Simulation summary

Within HSE06 on r²SCAN+rVV10 geometries, a free-standing (111) slab of polar orthorhombic (Pca21) Hf0.5Zr0.5O2 with 2 cation layers (polar along c, Hf and Zr ordered in alternate layers, positive face with 4 adsorbed H2O minus 1 H⁺, negative face with 4 adsorbed H2O plus 1 H⁺, all per 45 Å²) (remark: not checked against measurements; the lowest empty level may be a vacuum state; some molecules are loosely bound and turn easily; sensitive to the arrangement of H; the k-mesh can miss a band edge) is found to have an electron affinity (polarization's positive face) of 1.64 eV, an electron affinity (polarization's negative face) of 0.57 eV and a calculated band gap (counting any surface states) of 5.35 eV.
a free-standing (111) slab of polar orthorhombic (Pca21) ZrO2 with 3 cation layers (polar axis [001], H2O-covered surfaces (4 H2O/46 Å² each)) was studied in one-shot HSE06 on r²SCAN+rVV10 orbitals and geometries (remark: not checked against measurements; some molecules are loosely bound and turn easily; sensitive to the arrangement of H; the k-mesh can miss a band edge), where its electron affinity (from the bulk band edge, polarization's positive face) equals 0.73 eV and its electron affinity (from the bulk band edge, polarization's negative face) equals 1.23 eV.
a free-standing (001) slab of polar orthorhombic (Pca21) HfO2 with 3 cation layers (polarization along c, 1 OH⁻ adsorbed on the positive surface and 1 H⁺ on the negative surface per 26 Å² cell) was studied in HSE06 on r²SCAN+rVV10 geometries (remark: not checked against measurements; sensitive to the arrangement of H; the k-mesh can miss a band edge), where its electron affinity (from the bulk band edge, polarization's positive face) equals 1.53 eV and its electron affinity (from the bulk band edge, polarization's negative face) equals 1.79 eV.
a free-standing (100) film of 8 cation layers cut from θ (C2/m) Al2O3 (indexed on a 11.8 × 2.9 × 5.6 Å cell, bare) was studied in r²SCAN+rVV10 (remark: not checked against measurements; the k-mesh can miss a band edge), where its electron affinity (from the bulk band edge, mean of both faces) equals 1.47 eV.
a free-standing (100) film of 6 cation layers cut from rutile (P42/mnm) TiO2 (bare) was studied in HSE06 on r²SCAN+rVV10 geometries (remark: not checked against measurements; the k-mesh can miss a band edge), where its electron affinity (from the bulk band edge, mean of both faces) equals 5.06 eV.
Within r²SCAN+rVV10, an unsupported (-201) thin film of β-phase (C2/m) Ga2O3 with a thickness of 10 cation layers (indices based on a 12.2 × 3.0 × 5.8 Å unit cell, bare surfaces) (remark: not checked against measurements; the k-mesh can miss a band edge) is found to have an electron affinity (from the bulk band edge, mean of both faces) of 5.43 eV.
Within r²SCAN+rVV10, a freestanding (10-10)-oriented film of wurtzite ZnO (P63mc, 6 cation layers thick) (2×1 lateral supercell (A = 34 Å²), top and bottom surfaces each carrying 2 NH3) (remark: not checked against measurements; sensitive to the arrangement of H; the k-mesh can miss a band edge) is found to have an electron affinity (from the bulk band edge, mean of both faces) of 3.34 eV.